Relaxed structures from a DFT study of Si on C's site near the interface of SiO2 on 4H-SiC(1-100)

They can include metastable forms and reference structures, such as a clean host or a free molecule. Learned potentials proposed many of the starting structures, and made any amorphous part.

A periodic cell (C79H4O69Si113, charge +4), relaxed in r2SCAN:
265
Lattice="12.3112 0 0 0 10.0772 0 -0.1149 0.7693 25.09" pbc="T T T"
C 7.821 7.047 0.137
C 4.632 7.2 0.147
Si 7.624 5.136 0.167
Si 4.534 5.283 0.165
C 1.49 7.195 0.228
H 3.045 10.051 0.163
Si 10.745 5.115 0.324
Si 1.489 5.303 0.299
C 10.733 7.014 0.313
Si 6.099 2.701 1.133
Si 3.033 2.8 1.12
C 9.16 4.549 1.133
C 6.082 4.59 1.056
Si 3.06 7.787 1.136
Si 6.15 7.807 1.091
Si 9.188 2.701 1.226
Si 12.301 2.666 1.15
C -0.004 4.558 1.17
C 3.042 4.695 1.186
Si 9.214 7.823 1.232
Si 12.297 7.802 1.191
C 3.053 9.652 1.188
C 6.183 9.672 1.151
C 9.205 9.68 1.169
C 12.238 9.663 1.181
Si 1.506 0.221 2.039
Si 4.594 0.228 2.023
C 1.534 2.112 2.033
C 4.558 2.121 2.009
Si 7.667 0.217 2.094
Si 10.736 0.217 2.099
C 7.638 2.103 2.07
C 10.752 2.104 2.073
Si 6.113 5.234 2.877
Si 9.186 5.228 2.913
Si 12.285 5.223 2.945
Si 3.048 5.273 2.946
C 6.158 7.136 2.859
C 9.211 7.128 2.933
C 12.281 7.124 2.932
C 3.058 7.162 2.917
Si 1.515 2.734 3.819
Si 4.574 2.734 3.802
Si 7.657 2.728 3.832
Si 10.746 2.728 3.838
C 1.514 4.624 3.847
C 4.588 4.626 3.813
C 7.651 4.618 3.802
C 10.734 4.617 3.821
Si 1.517 7.777 3.826
Si 4.598 7.782 3.794
Si 7.661 7.768 3.826
Si 10.755 7.766 3.847
C 7.677 9.648 3.845
C 1.504 9.662 3.817
C 4.601 9.666 3.802
C 10.74 9.647 3.851
Si 3.048 0.216 4.701
Si 6.127 0.216 4.711
Si 9.207 0.211 4.741
Si 12.283 0.215 4.726
C 3.046 2.111 4.708
C 6.117 2.106 4.695
C 9.205 2.105 4.722
C 12.286 2.11 4.718
Si 1.507 5.256 5.625
Si 4.588 5.255 5.592
Si 7.666 5.251 5.585
Si 10.741 5.252 5.604
C 1.509 7.15 5.607
C 7.672 7.142 5.589
C 10.744 7.141 5.608
C 4.598 7.152 5.577
Si 3.041 2.74 6.482
Si 6.129 2.731 6.463
Si 9.211 2.731 6.498
Si 12.275 2.736 6.494
C 3.05 4.63 6.52
C 6.127 4.617 6.465
C 9.21 4.62 6.488
C 12.275 4.624 6.52
Si 3.055 7.775 6.485
Si 6.134 7.776 6.472
Si 9.207 7.773 6.494
Si 12.277 7.773 6.499
C 3.046 9.664 6.48
C 6.135 9.661 6.48
C 9.214 9.658 6.508
C 12.279 9.66 6.498
C 4.589 2.113 7.336
Si 4.592 10.296 7.347
C 1.494 2.12 7.379
C 7.666 2.105 7.362
C 10.751 2.116 7.41
Si 1.501 10.301 7.373
Si 7.673 10.291 7.377
Si 10.749 10.295 7.402
Si 6.142 5.253 8.222
C 6.149 7.142 8.241
Si 3.055 5.266 8.312
Si 9.215 5.255 8.264
Si 12.259 5.256 8.303
C 9.207 7.146 8.266
C 12.261 7.144 8.283
C 3.054 7.156 8.284
Si 4.601 2.734 9.089
Si 7.669 2.729 9.129
C 7.668 4.617 9.107
Si 1.486 7.787 9.134
Si 4.631 7.776 9.123
C 4.604 9.646 9.111
Si 1.476 2.731 9.155
Si 10.747 2.737 9.199
C 1.5 4.626 9.232
C 4.625 4.627 9.17
C 10.728 4.629 9.238
Si 7.677 7.774 9.152
Si 10.719 7.775 9.179
C 1.488 9.663 9.15
C 7.681 9.657 9.154
C 10.753 9.663 9.184
C 3.051 2.046 9.894
C 6.109 2.089 9.966
C 9.196 2.103 10.039
Si 3.059 10.237 9.969
Si 6.13 10.284 10
C -0.022 2.129 10.141
Si -0.034 10.301 10.091
Si 9.215 10.296 10.059
Si 7.693 5.254 10.849
Si 4.851 5.322 10.932
C 7.68 7.149 10.938
C 1.456 7.21 10.926
C 4.685 7.189 10.924
Si 10.68 5.279 11.045
Si 1.31 5.354 10.986
C 10.686 7.166 10.985
Si 3.014 2.448 11.639
Si 6.078 2.677 11.711
Si 3.081 7.768 11.687
Si 9.208 2.694 11.812
C 9.122 4.573 11.828
Si 6.191 7.837 11.836
Si 12.216 7.811 11.806
C 3.074 9.618 11.768
C 6.147 9.695 11.776
C 6.284 4.545 11.853
Si 9.164 7.837 11.879
C -0.048 9.651 11.891
C 9.22 9.708 11.853
Si -0.045 2.749 11.97
C 12.19 4.67 12.028
Si 3.121 4.631 12.1
C 4.538 2.053 12.638
C 7.608 2.115 12.641
C 1.553 1.964 12.734
Si 1.541 10.156 12.704
Si 4.611 10.244 12.693
Si 7.654 10.337 12.69
C 10.712 2.09 12.763
Si 10.744 10.298 12.828
O 8.699 4.955 13.201
O 3.161 7.142 13.216
O 12.128 7.157 13.316
Si 7.156 4.428 13.526
O 6.367 7.49 13.466
O 8.964 7.568 13.508
Si 12.22 5.576 13.691
H 10.635 2.495 13.783
O 7.322 2.822 13.891
O 3.631 4.703 13.881
O 2.075 2.509 14.007
Si 3.687 2.878 14.045
H 4.594 9.739 14.084
O 1.768 9.466 14.182
O 7.599 9.723 14.203
Si 7.647 8.094 14.338
Si 2.792 6.149 14.385
O 10.855 9.781 14.388
O 1.363 5.505 14.451
O 6.362 4.978 14.801
O 11.249 5.104 14.88
O 4.332 2.487 15.415
Si 1.7 8.818 15.628
O 2.884 7.301 15.679
O 7.622 7.78 15.919
Si 11.181 9.33 15.914
O 0.212 8.334 15.954
O 11.121 3.025 16.443
Si 11.398 4.624 16.432
Si 6.26 5.008 16.411
O 5.187 6.24 16.605
O 9.941 8.627 16.632
O 2.353 9.797 16.697
O 11.659 10.587 16.796
O 7.751 5.12 16.909
Si 4.307 2.882 16.977
Si 4.123 7.353 16.954
O 4.672 8.876 17.004
O 0.574 4.864 17.075
O 5.656 3.724 17.197
O 3.081 3.917 17.183
Si 8.471 8.29 17.244
O 10.335 5.4 17.342
Si 11.82 1.955 17.445
O 1.079 2.347 17.625
O 4.206 1.456 17.731
Si 3.661 10.023 17.66
Si 1.604 3.871 17.853
Si 8.871 5.453 18.011
O 7.734 9.569 17.96
O 3.219 7.068 18.239
O 8.589 7.045 18.314
O 11.177 2.104 18.907
O 8.754 4.298 19.143
O 3.279 9.553 19.149
O 1.791 4.262 19.396
Si 8.001 10.146 19.492
Si 3.331 7.987 19.602
O 9.586 9.758 19.583
O 7.846 1.716 19.782
O 4.81 7.697 20.154
Si 8.517 3.17 20.313
O 11.673 8.113 20.331
Si 11.308 2.125 20.524
O 2.059 7.641 20.486
O 7.015 9.24 20.466
Si 10.671 9.35 20.705
Si 1.2 4.304 20.902
O 9.9 2.731 21.029
O 11.543 10.677 21.033
O 0.19 3.056 21.076
O 0.406 5.718 21.071
Si 0.586 7.325 21.082
Si 6.114 8.004 21.068
O 6.926 6.606 21.236
O 7.775 4.092 21.466
O 2.452 4.128 21.946
O 9.668 8.954 21.914
Si 7.786 5.569 22.148
O 9.227 6.375 22.335
O 5.511 8.308 22.533
O 0.574 7.905 22.587
Si 9.358 7.848 22.993
O 2.945 8.939 23.098
Si 2.756 4.506 23.485
Si 1.41 8.803 23.623
Si 4.486 8.928 23.593
O 7.31 5.434 23.707
O 0.783 10.317 23.679
O 4.976 10.49 23.722
O 7.654 0.899 23.849
O 4.104 5.425 23.751
O 10.503 0.879 23.875
O 1.471 5.43 23.897
O 8.02 8.241 23.912
H 10.693 5.474 24.003
O 10.575 8.149 24.062
Si 6.175 1.13 24.533
Si 11.994 1.062 24.542
Si 9.079 1.228 24.574
O 2.867 3.268 24.572
O 5.963 2.736 24.745
O -0.089 2.678 24.76
O 9.084 2.845 24.809

A periodic cell (C79H4O69Si113, charge +2), relaxed in r2SCAN:
265
Lattice="12.3112 0 0 0 10.0772 0 -0.1149 0.7693 25.09" pbc="T T T"
Si 7.619 5.189 0.194
Si 4.523 5.312 0.185
C 7.751 7.095 0.194
C 1.479 7.211 0.226
C 4.591 7.223 0.163
H 3.022 10.065 0.17
Si 1.474 5.321 0.312
Si 10.742 5.173 0.355
C 10.735 7.065 0.366
Si 6.152 7.806 1.045
Si 6.084 2.725 1.135
Si 3.02 2.817 1.138
C 6.067 4.61 1.065
C 9.146 4.574 1.14
Si 3.041 7.798 1.122
Si 9.174 2.73 1.221
Si 12.287 2.683 1.153
C 12.296 4.569 1.18
C 3.026 4.71 1.196
Si 9.203 7.792 1.183
Si 12.273 7.793 1.172
C 3.031 9.667 1.195
C 6.155 9.689 1.155
C 9.181 9.688 1.172
C 12.225 9.671 1.187
Si 1.486 0.232 2.033
Si 4.581 0.241 2.015
C 1.516 2.124 2.039
C 4.543 2.139 2.017
Si 7.652 0.227 2.078
Si 10.712 0.221 2.083
C 7.621 2.123 2.068
C 10.733 2.115 2.068
Si 12.273 5.24 2.947
Si 6.096 5.257 2.878
Si 9.167 5.252 2.915
C 9.193 7.148 2.944
C 12.274 7.141 2.941
C 3.037 7.18 2.92
C 6.134 7.156 2.854
Si 3.032 5.292 2.952
Si 1.497 2.748 3.814
Si 7.636 2.748 3.822
Si 10.725 2.744 3.822
Si 4.557 2.753 3.8
C 4.57 4.644 3.822
C 7.628 4.636 3.812
C 10.715 4.631 3.819
Si 1.498 7.789 3.816
Si 4.588 7.795 3.774
Si 7.649 7.778 3.8
Si 10.733 7.774 3.823
C 1.484 9.677 3.822
C 4.579 9.683 3.805
C 7.651 9.666 3.843
C 10.719 9.661 3.849
C 1.499 4.638 3.856
Si 3.03 0.23 4.689
Si 6.108 0.233 4.697
Si 9.185 0.226 4.719
Si 12.26 0.227 4.708
C 3.028 2.127 4.708
C 6.097 2.127 4.699
C 9.184 2.123 4.715
C 12.261 2.123 4.708
Si 1.489 5.273 5.622
Si 4.569 5.275 5.592
Si 7.639 5.274 5.587
Si 10.717 5.27 5.586
C 1.493 7.167 5.614
C 4.579 7.171 5.577
C 7.648 7.165 5.59
C 10.727 7.16 5.607
Si 12.244 2.75 6.467
Si 3.019 2.756 6.47
Si 6.105 2.756 6.456
Si 9.186 2.753 6.478
C 3.033 4.647 6.532
C 6.097 4.643 6.491
C 9.188 4.642 6.486
C 12.246 4.64 6.503
Si 3.04 7.792 6.472
Si 6.115 7.796 6.461
Si 9.188 7.792 6.476
Si 12.257 7.789 6.489
C 3.025 9.681 6.483
C 6.107 9.684 6.482
C 9.187 9.679 6.499
C 12.253 9.674 6.495
Si 4.566 0.246 7.34
C 1.461 2.122 7.348
C 4.565 2.143 7.34
Si 1.476 0.226 7.357
Si 7.648 0.239 7.36
Si 10.72 0.236 7.381
C 7.644 2.132 7.354
C 10.723 2.136 7.397
C 6.128 7.172 8.247
Si 3.036 5.284 8.316
Si 6.11 5.282 8.252
Si 9.193 5.281 8.253
Si 12.222 5.273 8.269
C 3.046 7.173 8.284
C 9.191 7.172 8.265
C 12.248 7.162 8.291
Si 1.422 2.735 9.092
Si 4.575 2.767 9.086
Si 7.649 2.763 9.109
C 7.653 4.652 9.111
Si 1.487 7.778 9.134
Si 4.615 7.814 9.114
Si 7.662 7.808 9.14
C 4.571 9.687 9.119
C 7.651 9.69 9.146
Si 10.712 2.762 9.176
C 1.448 4.629 9.171
C 10.705 4.655 9.235
Si 10.704 7.798 9.174
C 1.461 9.663 9.16
C 10.718 9.684 9.169
C 4.581 4.66 9.258
C 2.995 2.085 9.864
C 6.092 2.133 9.952
C 9.167 2.131 10.028
Si 3.021 10.26 9.974
Si 6.108 10.332 9.987
Si 9.184 10.325 10.043
C 12.252 2.144 10.111
Si 12.236 10.312 10.067
Si 7.725 5.296 10.85
Si 1.294 5.251 10.901
C 4.688 7.246 10.922
C 7.676 7.2 10.933
Si 10.684 5.31 11.046
Si 4.902 5.389 11.027
C 1.51 7.12 10.953
C 10.69 7.195 10.998
Si 2.893 2.601 11.544
Si 6.073 2.753 11.682
O 2.501 4.348 11.749
Si 3.094 7.771 11.699
Si 9.181 2.729 11.796
C 9.148 4.609 11.827
Si 12.239 7.808 11.81
Si 6.186 7.908 11.823
C 3.024 9.626 11.813
C 9.184 9.743 11.841
C 6.103 9.771 11.775
Si 12.216 2.782 11.928
C 6.362 4.596 11.863
Si 9.154 7.876 11.876
C 12.23 9.661 11.861
C 12.205 4.695 12.004
C 4.431 2.232 12.497
C 1.517 2.067 12.643
C 7.575 2.157 12.64
Si 4.551 10.386 12.641
C 10.685 2.118 12.736
Si 1.47 10.267 12.661
Si 7.625 10.38 12.69
Si 10.703 10.326 12.809
Si 3.651 5.108 12.88
O 8.745 4.962 13.218
O 3.239 6.843 13.213
O 12.225 7.165 13.329
O 6.333 7.537 13.445
O 8.933 7.597 13.5
Si 7.194 4.469 13.566
Si 0.059 5.571 13.687
H 10.622 2.519 13.758
O 2.036 2.616 13.918
O 7.313 2.855 13.904
Si 3.66 3.013 13.986
H 4.564 10.024 14.077
O 1.512 9.84 14.209
O 7.567 9.75 14.197
Si 7.614 8.12 14.333
O 1.584 5.515 14.352
O 10.737 9.86 14.381
Si 2.48 6.819 14.797
O 6.434 5.038 14.871
O 11.445 5.149 14.929
O 4.297 2.524 15.327
Si 1.561 8.857 15.477
O 3.72 6.37 15.705
O 7.572 7.766 15.897
O 0.072 8.465 15.948
Si 11.058 9.421 15.919
O 11.215 3.09 16.478
Si 11.608 4.657 16.481
Si 6.542 4.828 16.498
O 2.454 9.65 16.55
O 9.837 8.664 16.605
O 11.487 0.581 16.843
O 8.115 4.817 16.78
Si 4.487 2.683 16.92
O 4.783 8.573 16.893
O 0.836 4.791 17.036
Si 4.465 6.971 17.043
O 5.898 3.449 17.073
O 5.774 6.061 17.218
Si 8.411 8.24 17.244
O 3.311 3.659 17.433
O 4.452 1.167 17.474
Si 11.842 1.986 17.49
O 10.591 5.443 17.451
Si 3.795 9.765 17.466
O 1.131 2.261 17.62
Si 1.765 3.739 17.899
Si 9.057 5.367 17.978
O 7.688 9.49 18.018
O 3.393 6.849 18.246
O 8.6 6.93 18.217
O 11.241 2.192 18.96
O 3.362 9.404 18.973
O 8.883 4.272 19.163
O 1.787 4.161 19.439
Si 3.391 7.874 19.529
Si 8.002 10.126 19.528
O 9.592 9.746 19.581
O 7.872 1.712 19.792
O 4.835 7.67 20.194
Si 8.561 3.166 20.343
O 11.678 8.095 20.311
O 2.064 7.604 20.367
O 7.018 9.25 20.522
Si 11.335 2.116 20.58
Si 10.676 9.326 20.713
Si 1.209 4.281 20.942
Si 0.616 7.317 21.039
O 11.57 10.65 21.013
O 9.913 2.683 21.086
O 0.428 5.706 21.052
Si 6.122 8 21.119
O 0.197 3.043 21.18
O 6.948 6.614 21.27
O 7.822 4.121 21.465
O 9.673 8.951 21.914
O 2.47 4.134 21.973
Si 7.829 5.596 22.187
O 9.257 6.402 22.367
O 0.641 7.909 22.529
O 5.486 8.305 22.564
Si 9.378 7.884 23.06
O 2.931 8.983 23.101
Si 2.756 4.522 23.514
Si 1.396 8.81 23.622
Si 4.464 8.942 23.616
O 7.327 5.443 23.735
O 0.751 10.32 23.671
O 4.964 10.506 23.722
O 4.099 5.441 23.771
O 7.634 0.929 23.852
O 10.483 0.9 23.878
O 1.462 5.435 23.91
O 8.001 8.251 23.89
H 10.686 5.505 24.043
O 10.657 8.143 24.035
Si 6.157 1.146 24.544
Si 11.974 1.065 24.552
Si 9.058 1.239 24.589
O 2.861 3.278 24.591
O 5.938 2.755 24.749
O -0.098 2.684 24.766
O 9.068 2.861 24.811

A periodic cell (C79H4O69Si113, charge +2), relaxed in r2SCAN:
265
Lattice="12.3112 0 0 0 10.0772 0 -0.1149 0.7693 25.09" pbc="T T T"
Si 7.617 5.192 0.186
Si 4.519 5.319 0.187
C 7.748 7.099 0.185
C 1.473 7.213 0.227
C 4.585 7.229 0.158
H 3.014 10.071 0.166
Si 1.469 5.324 0.311
Si 10.736 5.178 0.357
C 10.73 7.07 0.369
Si 6.147 7.813 1.037
Si 6.077 2.731 1.133
Si 3.015 2.822 1.143
C 6.064 4.617 1.061
C 9.14 4.58 1.142
Si 3.035 7.804 1.118
Si 9.168 2.736 1.221
Si 12.281 2.687 1.151
C 12.289 4.573 1.18
C 3.021 4.716 1.197
Si 9.196 7.798 1.181
Si 12.267 7.798 1.172
C 3.023 9.674 1.191
C 6.148 9.696 1.15
C 9.173 9.694 1.168
C 12.218 9.676 1.184
Si 1.478 0.238 2.03
Si 4.574 0.247 2.01
C 1.508 2.13 2.04
C 4.538 2.145 2.017
Si 7.645 0.233 2.074
Si 10.704 0.227 2.079
C 7.614 2.129 2.067
C 10.726 2.121 2.069
C 6.127 7.164 2.849
Si 12.264 5.247 2.946
Si 6.09 5.265 2.874
Si 9.159 5.259 2.916
C 12.265 7.147 2.941
C 3.029 7.188 2.917
C 9.185 7.155 2.942
Si 3.024 5.3 2.95
Si 1.488 2.756 3.814
Si 4.55 2.762 3.799
Si 7.626 2.755 3.822
Si 10.716 2.751 3.823
C 7.619 4.643 3.813
C 10.707 4.638 3.823
C 4.563 4.652 3.818
Si 1.49 7.798 3.813
Si 4.58 7.804 3.768
Si 7.64 7.786 3.796
Si 10.724 7.781 3.821
C 1.475 9.685 3.818
C 4.571 9.691 3.8
C 7.642 9.674 3.839
C 10.71 9.668 3.845
C 1.49 4.646 3.855
Si 3.022 0.239 4.683
Si 6.099 0.242 4.693
Si 9.175 0.233 4.716
Si 12.25 0.235 4.704
C 3.019 2.136 4.707
C 6.087 2.136 4.699
C 9.174 2.13 4.716
C 12.252 2.132 4.71
Si 1.48 5.284 5.618
Si 4.56 5.286 5.586
Si 7.626 5.283 5.587
Si 10.705 5.279 5.591
C 1.483 7.176 5.611
C 4.569 7.181 5.571
C 7.638 7.174 5.586
C 10.717 7.168 5.608
Si 3.01 2.766 6.467
Si 6.092 2.767 6.458
Si 9.172 2.76 6.48
Si 12.234 2.757 6.471
C 12.24 4.648 6.511
C 3.022 4.657 6.521
C 6.082 4.654 6.494
C 9.174 4.65 6.489
Si 3.031 7.805 6.464
Si 6.105 7.808 6.456
Si 9.176 7.801 6.474
Si 12.249 7.798 6.486
C 3.015 9.693 6.475
C 6.097 9.695 6.475
C 9.176 9.687 6.495
C 12.241 9.683 6.49
Si 1.465 0.236 7.346
Si 4.557 0.26 7.333
C 4.551 2.157 7.342
Si 7.636 0.248 7.357
Si 10.707 0.244 7.376
C 1.452 2.132 7.351
C 7.63 2.142 7.358
C 10.71 2.144 7.399
C 6.116 7.186 8.24
Si 3.034 5.299 8.296
Si 6.088 5.299 8.256
Si 9.168 5.29 8.256
Si 12.206 5.288 8.275
C 3.037 7.187 8.273
C 9.178 7.18 8.263
C 12.242 7.172 8.296
Si 1.419 2.741 9.1
Si 4.556 2.788 9.092
Si 7.625 2.772 9.115
C 7.625 4.661 9.117
Si 1.489 7.796 9.129
Si 4.605 7.83 9.111
Si 7.647 7.817 9.138
C 1.449 9.68 9.145
C 4.558 9.705 9.106
C 7.639 9.699 9.14
Si 10.695 2.765 9.178
C 1.464 4.634 9.175
C 10.689 4.661 9.231
Si 10.69 7.809 9.17
C 10.703 9.693 9.165
C 4.549 4.681 9.256
C 2.985 2.122 9.879
C 6.068 2.146 9.961
C 9.149 2.141 10.032
Si 3.007 10.298 9.955
Si 6.094 10.34 9.981
Si 9.168 10.334 10.042
C 12.242 2.151 10.11
Si 12.224 10.32 10.055
Si 1.292 5.28 10.876
Si 7.641 5.307 10.855
C 7.661 7.201 10.928
C 4.673 7.274 10.906
Si 10.647 5.319 11.025
C 1.513 7.144 10.968
C 10.677 7.2 10.993
Si 4.736 5.428 11.052
Si 2.883 2.616 11.592
Si 6.022 2.75 11.701
Si 3.114 7.848 11.723
C 2.995 9.68 11.732
Si 9.149 2.736 11.803
C 9.089 4.616 11.826
Si 12.223 7.827 11.802
Si 6.174 7.9 11.821
C 12.216 9.672 11.847
C 6.103 9.756 11.757
C 9.167 9.752 11.838
Si 12.206 2.77 11.926
C 6.226 4.622 11.884
Si 9.139 7.881 11.875
C 12.216 4.682 11.968
C 4.434 2.13 12.519
C 7.541 2.173 12.644
Si 1.465 10.267 12.64
Si 4.532 10.322 12.595
C 1.493 2.066 12.668
C 10.664 2.131 12.732
Si 3.121 4.911 12.67
Si 7.6 10.387 12.691
Si 10.688 10.335 12.804
O 8.684 4.975 13.204
O 12.201 7.179 13.32
O 3.397 7.393 13.285
O 6.357 7.532 13.434
O 8.948 7.606 13.5
Si 7.122 4.5 13.568
Si 0.147 5.598 13.58
H 10.615 2.521 13.759
O 1.854 5.614 13.839
O 7.25 2.879 13.898
O 2.027 2.549 13.953
O 3.961 4.356 13.965
H 4.523 9.915 14.016
Si 3.698 2.749 14.073
O 1.518 9.818 14.182
O 7.561 9.751 14.195
Si 7.619 8.117 14.332
O 10.749 9.868 14.373
Si 2.674 6.969 14.679
O 6.504 5.105 14.909
O 11.753 5.153 14.929
O 4.229 2.103 15.4
Si 1.585 8.858 15.476
O 3.742 6.411 15.718
O 7.586 7.763 15.898
Si 11.077 9.43 15.911
O 0.095 8.483 15.954
O 11.302 3.105 16.462
Si 11.727 4.661 16.488
Si 6.556 4.789 16.508
O 2.516 9.656 16.521
O 9.857 8.669 16.59
O 11.497 0.597 16.829
O 8.122 4.756 16.837
Si 4.518 2.545 16.929
O 5.908 3.363 16.947
O 4.809 8.528 16.997
O 0.938 4.783 17.066
Si 4.476 6.923 17.088
Si 8.437 8.232 17.237
O 5.769 5.987 17.27
O 3.37 3.584 17.4
O 10.635 5.448 17.371
Si 11.878 1.987 17.49
Si 3.802 9.721 17.527
O 4.502 1.101 17.661
O 1.167 2.24 17.655
Si 1.846 3.702 17.917
Si 9.114 5.351 17.964
O 7.715 9.477 18.019
O 8.654 6.915 18.196
O 3.398 6.768 18.285
O 11.249 2.188 18.949
O 3.259 9.33 18.99
O 8.999 4.277 19.179
O 1.874 4.138 19.454
Si 8.033 10.12 19.524
Si 3.385 7.81 19.552
O 9.62 9.721 19.572
O 7.926 1.713 19.782
O 4.859 7.681 20.177
Si 8.622 3.165 20.34
O 11.7 8.058 20.311
O 2.095 7.511 20.434
O 7.045 9.253 20.525
Si 11.369 2.091 20.568
Si 10.704 9.3 20.702
Si 1.245 4.252 20.939
O 11.607 10.621 20.988
O 9.958 2.663 21.102
O 0.423 5.655 21.054
Si 0.621 7.267 21.059
Si 6.136 8.005 21.115
O 0.249 2.999 21.155
O 6.958 6.616 21.274
O 7.862 4.125 21.448
O 9.699 8.949 21.91
O 2.491 4.122 21.985
Si 7.847 5.596 22.18
O 9.27 6.407 22.366
O 0.63 7.881 22.542
O 5.483 8.311 22.554
Si 9.386 7.889 23.058
O 2.921 8.98 23.098
Si 2.761 4.52 23.523
Si 1.386 8.803 23.619
Si 4.457 8.944 23.606
O 7.34 5.438 23.728
O 0.737 10.312 23.665
O 4.956 10.509 23.717
O 7.626 0.936 23.849
O 4.101 5.442 23.776
O 10.475 0.905 23.875
O 1.463 5.433 23.912
O 8.004 8.256 23.882
H 10.68 5.511 24.044
O 10.658 8.15 24.04
Si 11.967 1.065 24.548
Si 6.148 1.151 24.539
Si 9.051 1.246 24.585
O 2.862 3.278 24.599
O 5.93 2.76 24.747
O -0.102 2.685 24.765
O 9.061 2.867 24.811
